Crystal  Space group  Method  Calculated VBM–CBM gap [eV]
LuBiO4  P21/c, No. 14  PBE0  3.12